Simulation summary

1. hexagonal Zr₆PdSe₂ (No. 189): GGA-PBEsol (remark: without LO-TO splitting) highest zone-center phonon 233 cm⁻¹
2. Ba2Sr4MgIn (P4mm): PET-OMat-S (machine-learned potential) volume 47.8 Å³ per atom
3. monoclinic Hf₃PtS₈ (No. 10), nanosheet, 2 layers: r2SCAN+D3(BJ) mean distance to the nearest neighbour 2.488 Å, height between the outermost atoms 8.852 Å, mean spacing of the layers 5.902 Å
4. (101)-oriented tetragonal BaGd₂PdO₅ surface (No. 127), 8.7 Å film: r²SCAN surface energy 1.30 J/m²
5. MnN (I4/m): r²SCAN volume 10.6 Å³ per atom
6. CaTlSbCl6 (P312), neutral Kr interstitial, 27-atom cell, from the pure elements: r²SCAN formation energy 0.79 eV
7. tetragonal Sc₂HfRu₃ (No. 123): MS0 density of states within about 0.4 eV of the Fermi level 0.610 states/eV per atom
8. monoclinic ScClI₂ (No. 12), nanosheet, 2 layers: HISS calculated band gap 3.76 eV
9. monoclinic HgZn₂Te₃ (No. 6), neutral Teᵢ, 24-atom cell, from the pure elements: r²SCAN formation energy 2.44 eV
10. cubic Ga₄AsBi₃ (No. 215), neutral V_As, 32-atom cell: GGA-PBEsol density of states within about 0.4 eV of the Fermi level 0.382 states/eV per atom
11. SrCa8Pd6 (R-3): PET-OMat-S (machine-learned potential) elastic constant C44 21.29 GPa, Poisson's ratio (Hill average) 0.325, longitudinal speed of sound in a polycrystal 3.717 km/s, transverse speed of sound in a polycrystal 1.893 km/s, elastic Debye temperature 209.8 K
12. AgAuS (P21/m): evGW0@r2SCAN calculated widest gap near the Fermi level 0.748 eV, calculated gap between filled and empty levels 0.748 eV
13. (110)-oriented tetragonal Ti₂W surface (No. 139), 13.5 Å film: optB88-vdW (remark: doubtful: it includes the strain energy of another functional's geometry) surface energy 2.21 J/m²
14. orthorhombic Nb₃Co₂RuSi₃ (No. 38): MACE-MPA-0 (machine-learned potential) bulk modulus 212 GPa
15. YSc2Pd4In (R-3m), (10-10) surface, 5.4 Å film: r²SCAN surface energy 1.28 J/m²
16. Pd4Ni, (001) film, about 9 Å thick ({100} on the underlying cubic axes): GGA-PBEsol work function 5.20 eV
17. monoclinic Ca₃Zn₈In₃ (No. 12), Cd_In (8-fold site), 1 in 6: MVS density of states within about 0.4 eV of the Fermi level 0.360 states/eV per atom
18. NbWS₃Se, Bi_Se in a sheet, 1 in 6: HSEsol+SOC (remark: doubtful) work function 6.04 eV
19. (100)-oriented tetragonal LaCuCoP₂ surface (No. 119), 5.9 Å film: r²SCAN (remark: doubtful) work function 3.77 eV
20. Tl3SCl (C2/m): r2SCAN+rVV10 lattice constant a 12.25 Å, lattice constant b 4.060 Å, lattice constant c 12.13 Å
21. orthorhombic zinc silicon nitride (No. 33), Sb_Zn, 1 in 8: GGA-PBEsol substitution energy 5.11 eV
22. (010)-oriented orthorhombic MgHf₂O₅ surface (No. 63), 10.3 Å film: LAK electron affinity 3.71 eV
23. hexagonal BaPd₂Cu₃ (No. 191), Au_Pd, 1 in 12: MS1 density of states within about 0.4 eV of the Fermi level 0.299 states/eV per atom
24. ZrIrAs (P-62m), (10-10) surface, 22.7 Å film: PET-MAD-S 1.6 (machine-learned potential) surface energy 1.87 J/m²
25. (0001)-oriented hexagonal YH₃O₃ surface (No. 176), 3.5 Å film: SCAN (remark: doubtful: it includes the strain energy of another functional's geometry) surface energy 0.35 J/m²
26. Zr2AlC (R-3m), (11-20) surface, 9.9 Å film: vdW-DF-cx density of states within about 0.2 eV of the Fermi level 0.711 states/eV per atom
27. (010)-oriented monoclinic ordered GaP₀.₂As₀.₄Sb₀.₄ surface (No. 8), 4.1 Å film: PBEsol+D3(BJ) (remark: doubtful: it includes the strain energy of another functional's geometry) surface energy 0.79 J/m²
28. 1T-SnSe2 (P-3m1): HSE06+D3(BJ) calculated widest gap near the Fermi level 1.318 eV, calculated gap between filled and empty levels 1.318 eV; vs experiment: band gap 0.97 eV (trigonal)
29. Ta4CN (C2/m), neutral N interstitial, 36-atom cell, from the pure elements: SG4 (remark: doubtful: it includes the strain energy of another functional's geometry) formation energy -1.28 eV
30. orthorhombic Li₂MnBr₂Cl₂ (No. 25): HLE16 largest spin moment on one atom 4.649 μB
31. (110)-oriented cubic Ca₂PtPd surface (No. 225), 7.3 Å film: BEEF-vdW (remark: doubtful) density of states within about 0.2 eV of the Fermi level 0.317 states/eV per atom
32. monoclinic ordered Ga₀.₆₂₅Al₀.₃₇₅P₀.₆₂₅As₀.₃₇₅ (No. 6): CAM-B3LYP calculated widest gap near the Fermi level 3.716 eV, calculated gap between filled and empty levels 3.716 eV